Simulation summary

With HSE06, we obtain for SrPtGe3 [#107] (at 5 GPa) a lowest optical phonon at the zone centre (negative if imaginary) of 98.07 cm⁻¹.